DFT results

a-(HfO₂)₀.₄₈(BaO)₀.₄(TiO₂)₀.₁₂ by r2SCAN+rVV10 (remark: a learned potential made the glass) => Cahill-Pohl minimum thermal conductivity at 300 K 0.67 W/(m K), Cahill-Pohl minimum thermal conductivity at high temperature 0.71 W/(m K), longitudinal speed of sound 3.97 km/s, transverse speed of sound 2.07 km/s
amorphous Mo50Ni50 by r²SCAN (remark: a learned potential made the glass; some cells are partly ordered; this method failed its lab check) => total thermal conductivity (100 K) 2.74 W/(m K), total thermal conductivity (150 K) 3.91 W/(m K), total thermal conductivity (200 K) 5.02 W/(m K), total thermal conductivity (250 K) 6.10 W/(m K), total thermal conductivity (400 K) 9.37 W/(m K), total thermal conductivity (500 K) 11.6 W/(m K)
a-(SiO₂)₀.₉(ZnO)₀.₁ by r2SCAN with HSE06's shift (remark: a learned potential made the glass) => calculated Tauc gap 5.946 eV, refractive index at 633 nm 1.488
a-Te₃₃.₃₃O₆₆.₆₇ (at.%), H interstitial by HSE06 (remark: this method failed its lab check; a learned potential made the glass) => standard deviation over sites of the transition level above valence band (+1/0) 0.31 eV, standard deviation over sites of the transition level above valence band (0/-1) 0.35 eV, standard deviation over sites of the transition level above valence band (+1/-1) 0.10 eV
a-In₂₀Ge₃₇Se₄₃ by r2SCAN+rVV10 (remark: a learned potential made the glass; this method failed its lab check; its conductivities tend to be low) => Allen-Feldman thermal conductivity (600 K) 0.228 W/(m K)
a-(TiO₂)₀.₆₉₃(Al₂O₃)₀.₃₀₇ by r2SCAN+rVV10 (remark: a learned potential made the glass) => electronic dielectric constant 4.31, static dielectric constant 22.3
a-Si₂₄C₃₁N₂₈H₁₇ (at.%, 2.138 g/cm3) by r2SCAN+rVV10 (remark: a learned potential made the glass) => Cahill-Pohl minimum thermal conductivity at 300 K 1.5 W/(m K), Cahill-Pohl minimum thermal conductivity at high temperature 2.0 W/(m K), longitudinal speed of sound 8.42 km/s, transverse speed of sound 4.97 km/s
amorphous Ge33Te49S18 by r2SCAN+rVV10 (remark: a learned potential made the glass; this method failed its lab check; its conductivities tend to be low) => Allen-Feldman thermal conductivity (600 K) 0.134 W/(m K)
a-Hf₀.₆₂Si₀.₃₈O₁.₀₆₃N₀.₆₂₄ by r2SCAN+rVV10 (remark: a learned potential made the glass; this method failed its lab check; its conductivities tend to be low) => Allen-Feldman thermal conductivity at 300 K 0.676 W/(m K), thermal diffusivity at 300 K 0.296 mm²/s
a-Al₄₀O₆₀ (at.%), Al-site Sc by HSE06 (remark: this method failed its lab check; a learned potential made the glass; often metastable) => standard deviation over sites of the transition level above valence band (0/-1) 0.27 eV
amorphous Si52Al28Ge20 oxide by r2SCAN+rVV10 (remark: a learned potential made the glass) => harmonic heat capacity (100 K) 0.248 J/(g K), harmonic heat capacity (150 K) 0.386 J/(g K), harmonic heat capacity (200 K) 0.501 J/(g K), harmonic heat capacity (250 K) 0.596 J/(g K), harmonic heat capacity (300 K) 0.675 J/(g K), harmonic heat capacity (400 K) 0.791 J/(g K)
a-(SnO₂)₀.₈(SiO₂)₀.₁₂(WO₃)₀.₀₈ by r2SCAN+rVV10 (remark: a learned potential made the glass) => electronic dielectric constant 4.00, static dielectric constant 13.0